{"compound": "AsIn", "system": "cobalt atom occupying an indium lattice site", "method": "r²SCAN+rVV10", "d_min(Co–As), q = 0 [Å]": 2.41, "distance of the Co atom from the lattice site, charge 0 [Å]": 0.05, "d_min(Co–As), q = -1 [Å]": 2.42, "distance of the Co atom from the lattice site, charge -1 [Å]": 0.06}